Simulation summary

| Crystal | Symmetry | System | Functional | Remark | Result |
|---|---|---|---|---|---|
| bulk Ni | Fm-3m | etch reaction Ni(s) + CH3COOH(g) → Ni(CH3COO)(g) + 0.5 H2(g) | RPBE//r2SCAN+rVV10 | only r2SCAN+rVV10 has a lab check's verdict | overall reaction energy, normalized per atom removed 2.86 eV |
| clean Mo(110) surface | - | C atom (bonded to 3 H and F) of intact adsorbed CH3F, coverage 0.89 per nm² | PBEsol ΔSCF on r2SCAN+rVV10 geometries | not checked against measurements | ΔBE(C 1s) vs. C bonded to 3 H and F in CH3F(g) (adsorbate-free surface work function added) -1.99 eV |
| AlN | - | Be_Al–Y_Al pair, charge 0, spin 1/2, about C1 symmetry, nucleus: N with 1 Be at 1.83 Å, 2 Al at 1.92 to 1.94 Å and 1 Y at 2.19 Å, with the most spin | HSE06 | - | ¹⁴N isotropic hyperfine coupling constant 34.2 MHz; ¹⁴N dipolar HFCC A_dip (A∥ = A_iso + 2A_dip) 32.6 MHz; ¹⁴N NQCC 4.69 MHz; η 0.08; ∫(ρ↑ − ρ↓) dV over the atom's Voronoi cell 0.686 electrons; integrated s spin density inside the atomic PAW sphere 0.021 electrons |
| bixbyite In2O3 | - | N_i, net spin 0 μB at charge +3 and 1 μB at charge +2 | DD-r2SCAN | - | mass-weighted atomic displacement between the relaxed +3 and +2 charge states 4.35 amu^½ Å; maximum displacement of any atom between the q = +3 and q = +2 geometries 0.58 Å |
| aqueous Si-C hydrolysis of low-k OSG (cluster model Si(OH)3-CH3) | - | 6 further explicit waters, in pure water, dissociative path | ωB97M-V/SMD//B3LYP-D4 | this method missed its lab check | largest free energy barrier at 25 °C measured from the reactants or any preceding minimum 197.7 kJ/mol; common logarithm of the transition-state theory (TST) rate per bond per second in pure water at 25 °C -21.8 |
| elementary reaction ZrF4(ads) + AlCl3(ads) → AlCl3F(ads) + ZrF3(ads) on the Al-terminated (110) surface of ZrAl3 (D0_23) | - | - | harmonic transition-state theory on rev-vdW-DF2 | this method missed its lab check on barriers | lg(k_f/s⁻¹) at 200 °C, site-normalised, unit coverages 0.2; lg(k_f/s⁻¹) at 300 °C, site-normalised, unit coverages 2.4; lg(k_f/s⁻¹) at 400 °C, site-normalised, unit coverages 4.1; log10 of the reverse rate constant in s⁻¹ at 300 °C, per site at unit coverages 10.2 |
| reaction in which two HF molecules split the Si–C bond of Si(OH)F2–CH3 (a cluster model of a low-dielectric-constant organosilicate) in water | - | 3 further explicit waters, etchant at 1 mol/L, its parts already together, associative path | DLPNO-CCSD(T)/CBS//B3LYP-D4 plus ωB97M-V/SMD solvation | this method missed its lab check | free energy of the pre-reaction complex with respect to the isolated reactants at 25 °C 35.1 kJ/mol; Gibbs free energy change for forming the intermediate adduct from the separated reactants at 25 °C 50.3 kJ/mol; ΔG(TS2) vs. separated reactants (Si–C scission, 3 H transfers, 25 °C) 147.7 kJ/mol; relative free energy of the product complex (PC) at 25 °C, with the sum of the isolated reactants set to zero -93.3 kJ/mol |
| Ru-site Ga in amorphous Ru46W28N26 | - | mean over sites | RPBE on r2SCAN geometries | not checked against measurements; a learned potential made the glass; only 2 sites gave a value | ΔE_sub, reference: bulk Ga, bulk Ru -0.28 eV |
| alpha-quartz GeO2 | P3121 | Hf on Ge's site next to a vacancy of Ge, charge -1, spin 1/2, about C1 symmetry, nucleus: Hf with 6 O at 1.97 to 2.57 Å, part of the defect, 2.57 Å from the atom with the most spin | PBEsol on HSE06 geometries | the isotropic part lacks core polarization | A_iso(¹⁷⁷Hf) -5.12 MHz; dipolar ¹⁷⁷Hf hyperfine coupling constant T (A∥ = a_iso + 2T) -0.24 MHz |
| an As vacancy near the interface of pseudomorphic In0.5Al0.5As on In0.5Ga0.5As(001) | - | 2.2 Å into the In0.5Al0.5As from interface 1, at a site bonded to 2 Al + 2 In | HISS | one site in one model; the same calculation in HSE06 missed its lab check | effective electron correlation energy, U_eff, of the defect in charge state +2 -0.54 eV; effective electron correlation energy, U_eff, of the defect in charge state +1 1.49 eV; effective electron correlation energy, U_eff, of the defect in charge state 0 -0.08 eV |
| clean Cu(111) surface | - | Co atom (bonded to 5 C, and to Cu of the surface; one of 2 alike) of intact adsorbed Co2(CO)8, coverage 1.14 per nm² | PBEsol ΔSCF on r2SCAN+rVV10 geometries | not checked against measurements; at best metastable, as a reacted form is lower; less sure for a transition metal in a compound | E_B(Co 2p3/2) + Φ(adsorbate-free surface) − E_B(Co 2p3/2, Co bonded to 5 C and Co in Co2(CO)8 gas) -2.71 eV |
| α-AlF3(11-20) | - | reaction Al(CO)2* + 3 F* → Al vacancy + AlF3(CO)2(g) at a top Al atom (originally bonded to 5 F), 1.39 nm² cell | rev-vdW-DF2//r2SCAN+rVV10 | not checked against measurements; a state may be metastable | E_des of the etch product 3.18 eV |
| amorphous phase of In-Ga-Zn-O with 2:1:3 cation stoichiometry | - | O atom (bonded to 2 In and 2 Zn; 3.18 Å from the defect) at an O vacancy holding one H (charge +1; as H on metal; the missing O was bonded to 3 In and 1 Zn; nearest metals In at 2.0 Å, In at 2.1 Å, Zn at 2.5 Å, In at 2.6 Å and Zn at 3.2 Å) | HSE06 on r2SCAN geometries | such values missed their lab check; a learned potential made the glass | oxygen-17 quadrupolar coupling C_Q -3.51 MHz |
| uncoated rutile-phase TiO2(110) | - | ordered monolayer of the carboxylic acid C12H24O3 (R-COOH → RCOO* + H*, R = 11-hydroxyundecyl, H* on a surface anion) | optB88-vdW on rev-vdW-DF2 geometries | this kind of calculation missed its lab check; sensitive to the slab's thickness; at one density or more, not every molecule is bonded to the surface; at one density or more, protons moved, so the layer isn't quite the equation's product | grafting density σ with minimum energy per molecule (σ = 2.61, 3.49 or 5.23) 2.61 molecules/nm² |
| Al3Ni2 | P-3m1, trigonal | isolated [0001] nanowire with a diameter of 0.59 nm, made, 10 atoms per repeat, as Al6Ni4 | r2SCAN | not checked against measurements | formation energy per atom relative to the parent bulk crystal at 0 K 1.232 eV/atom; surface excess energy based on nominal area at 0 K 2.17 J m-2 |
| baddeleyite-type HfO2 | - | V_O–V_O pair, on the O site with 3 Hf neighbours at a mean 2.08 Å and the O site with 3 Hf neighbours at a mean 2.08 Å, net spin 1 μB at charge +3 and 0 μB at charge +2 | HSE06 | the pair isn't bound at some charges; such barriers missed their lab check, and real ones can be far lower | Marcus barrier for electron capture in charge state +3 0.55 eV |
| gaseous AlCl2(NHtBu) | - | name: (tert-butylamido)dichloroaluminium | G0W0@ωB97X-D3(BJ)//ωB97X-D3(BJ) | - | ionization energy of occupied level 1, counted from the highest, degenerate levels grouped 9.5 eV |
| α-cristobalite SiO2(101) with single silanols (one OH per surface Si) at 4.9 per nm² | - | reaction O-Ni(acac)* + H2S → O-Ni(SH)* + Hacac (co-reactant's ligand exchange; following O-H* + Ni(acac)2 → O-Ni(acac)* + Hacac; the grafted Ni is bonded to one O and one OH of the surface), 1.63 nm² cell | transition-state theory on r2SCAN+rVV10 | this method missed its lab check on barriers; the products lie above the transition state | log10 of the number of barrier crossings per second per free site from the gas at 1 Torr, 100 °C 4.4; log10 of the number of barrier crossings per second per free site from the gas at 1 Torr, 200 °C 3.9; log10 of the number of barrier crossings per second per free site from the gas at 1 Torr, 300 °C 3.5; log10 of the number of barrier crossings per second per free site from the gas at 1 Torr, 400 °C 3.3; common logarithm of the rate constant in s⁻¹ for the adsorbed reactant to cross the barrier at 100 °C 7.9; common logarithm of the rate constant in s⁻¹ for the adsorbed reactant to cross the barrier at 200 °C 8.9 |
| bilayer of GaSe-type Ga2SSe (S-Ga-Ga-Se from the bottom) on HfS2 in AbC CbbC stacking | - | sites lettered from the bottom, anions in capitals, strained to a common lattice | optB86b-vdW | not checked against measurements; sensitive to the choice of valence shells | energy relative to AbC AccA stacking 68.92 meV per unit cell; vertical separation between the closest atomic planes of neighboring layers 3.600 Å |
| bare TiN(100) | - | N atom (bonded to 2 C and Sn; N-C 1.44 Å, N-Sn 2.02 Å) of intact adsorbed Sn(NMe2)4, coverage 0.86 per nm² | PBEsol ΔSCF on r2SCAN+rVV10 geometries | its lab check passed, but had no case like this; at best metastable, as a reacted form is lower; the hole is probably overscreened in this small cell; a charge-transfer final state, so the main line may lie higher | E_B(N 1s) (E_F = 0, calibrated to one experimental line) 399.49 eV; N 1s binding energy shift relative to the substrate peak 2.06 eV |
| OH-terminated 4H-SiC(0001) (one OH per surface Si atom) | - | W atom (in F5W; bonded to 5 F, and to O of the surface) of the adsorbed product of the step O-H* + WF6 → O-WF5* + HF, coverage 1.02 per nm² | PBEsol ΔSCF on r2SCAN+rVV10 geometries | its lab check passed, but had no case like this; an idealized termination; its calibration, in a metal, may not carry over; the product may have lower forms; less sure, as electrons probably drifted into a level that the hole pulls down; functionals disagree widely; less sure for a transition metal in a compound | W 4f7/2 binding energy (referenced to the vacuum level of the adsorbate-free surface, calibrated to one measured line) 41.15 eV |
| regular Si atom (as a self-trapping site) near the interface of nitrided SiO2 on Si(001) | - | 2.8 Å into the amorphous SiO2 from interface 1, at a site bonded to 2 N + 2 O | r2SCAN | one site in one model; shallow levels aren't counted | equilibrium charge state for any Fermi level position in the Si gap 0.00 e |
| zinc-blende ZnS | - | Na_i, with the pure elements as reservoirs | r2SCAN with HSE06 band edges | a lower state may be missing; not checked against measurements | formation energy (E_F = E_g/2) 0.31 eV; ground-state defect charge for E_F − E_V = E_g/2 1 e |
| Al2Au | Fm-3m, cubic | vacancy-mediated tungsten diffusion, on Al's site, paired with a vacancy of Al | PBEsol on r2SCAN geometries | - | m_W at the TS 0 μ_B |